DFT results

When the reaction [C4H10O3P]* + Ru(tmm)(CO)3 → [C4H10O3P]Ru(tmm)(CO)2* + CO (Ru(tmm)(CO)3 = tricarbonyl(trimethylenemethane)ruthenium) at a full inhibitor layer of butylphosphonic acid (bound by BuPO3H2 + OH* → PC4H10O3* + H2O; 1.4 per nm²) on amorphous WO3 slab with a surface OH density of 4.1 per nm², modeling the native oxide on tungsten (A = 1.46 nm², P = 10 Pa) is calculated with transition-state theory on r2SCAN+rVV10 (remark: not checked against measurements; a structure isn't fully relaxed; from a constrained structure, not a true saddle; its electronic state is in doubt; may be too low, as electrons probably enter the slab's coarsely sampled conduction band; one patch of a glass that a learned potential made; with estimated vibrations), the log10 of the net rate per site in s⁻¹, ignoring competing reactions (150 °C) is -18.3, the log10 of the net rate per site in s⁻¹, ignoring competing reactions (250 °C) is -15.0 and the log10 of the net rate per site in s⁻¹, ignoring competing reactions (350 °C) is -12.7.

When polar o-HfO2 (110) (bulk Pmn2_1, free-standing slab, 5 cation layers) (indexed with a = 3.4 Å, b = 5.1 Å, c = 3.8 Å, coverage of 2 H2O per 47 Å² on each surface) is calculated with one-shot HSE06 on r2SCAN+rVV10 orbitals and geometries (remark: not checked against measurements; sensitive to the arrangement of H; the k-mesh can miss a band edge), the ionisation energy (face with the higher vacuum level) is 7.61 eV, the ionisation energy (face with the lower vacuum level) is 7.58 eV, the electron affinity (face with the higher vacuum level) is 1.88 eV, the electron affinity (face with the lower vacuum level) is 1.85 eV and the calculated band gap (counting any surface states) is 5.7 eV.

When monoclinic ScRe2O6 in P21/c (r2SCAN-relaxed structure, b < c < a) is calculated with HSE06 + Boltzmann transport with a constant relaxation time (remark: the same calculation in r2SCAN missed its lab check on Hall coefficients for a constant mean free path; so anisotropic that a polycrystal's value can lie far from the mean; numerically unsure, as it hardly conducts in one direction), the ordinary weak-field Hall coefficient at 295 K (negative if electron-like) (averaged over directions) is -5.91 ×10⁻¹⁰ m³/C.

We ran r2SCAN meta-GGA on an O atom (bonded to 3 In and 1 Zn; 3.26 Å from the defect) at an O vacancy holding one H (charge +1; as H on metal; the missing O was bonded to 2 In and 2 Zn; nearest metals Zn at 1.9 Å, In at 2.0 Å, In at 2.2 Å, Zn at 2.4 Å and Zn at 3.0 Å) in amorphous 5:1:6 indium-gallium-zinc oxide (remark: not checked against measurements; a learned potential made the glass; without the cell's charged background, about 0.2 eV higher per unit of positive charge; with the core hole its sign may differ) and found that its initial-state O 1s binding-energy shift (relative to its element's mean in the defect-free film) is 0.44 eV and its initial-state O 1s binding-energy shift (relative to the same atom without the defect) is 0.07 eV.

We ran HSE06 hybrid DFT on wurtzite AlN containing 50 at.% yttrium relative to total cations (fully relaxed Al24Y24N48 supercell, one special quasi-random structure) (remark: the same calculation in r2SCAN+rVV10 missed its lab check) and found that its optical permittivity perpendicular to c is 5.14 and its optical permittivity along c is 5.27.

When perovskite SrHfO3 with 1 V_Sr + 1 V_O per 8 f.u. (most stable configuration found, stress-free, Pm symmetry, pseudocubic setting (a ≤ b ≤ c)) is calculated with DFT (PBEsol) (remark: the same calculation in PBEsol on the r2SCAN+rVV10 structure missed its lab check), the optical permittivity along a is 4.31, the optical permittivity along b is 4.33 and the optical permittivity along c is 4.20.

We ran r2SCAN meta-GGA on Yb-doped polar orthorhombic Hf0.5Zr0.5O2 (Pca2₁) with Yb on 12.5% of cation sites and charge-compensating vacancies on 3.12% of O sites (stress-free, one SQS (Hf14Zr14Yb4O62), homogeneous switching, polar layers become spacers and spacers become polar) (remark: the same calculation in r2SCAN+rVV10 missed its lab check; real films switch at far lower fields) and found that its intrinsic coercive field from the path's steepest slope (forward) is 6.3 MV/cm and its intrinsic coercive field from the path's steepest slope (backward) is 1.6 MV/cm.

We ran r2SCAN-D4//ωB97X-D3(BJ) on gaseous ZrI4 (name: zirconium tetraiodide) (remark: not checked against measurements) and found that its adiabatic ionization energy is 9.14 eV and its adiabatic electron affinity is 2.01 eV.